DFT results

| compound | symmetry | case | functional | remark | result |
|---|---|---|---|---|---|
| ScIrGa2 | Cmcm | (110) surface, 11.5 Å film | rMS-RPBEl | doubtful: it includes the strain energy of another functional's geometry | γ_surf 1.84 J/m2 |
| La3SnSb2 | Immm | (010) surface, 9.7 Å film | HSE12s | doubtful: it includes the strain energy of another functional's geometry | γ_surf 0.55 J/m2 |
| WMo2S5Te | P3m1, No. 156 | W_Te[0] defect, 36-atom simulation cell | r2SCAN+rVV10 | - | total magnetization of the cell 2 Bohr magnetons; largest local spin magnetic moment μ_spin 1.190 Bohr magnetons |
| Cs4RhO4 | I4/m, No. 87 | - | HSE06 | not the ground state | ΔE_f -1.09 eV per atom |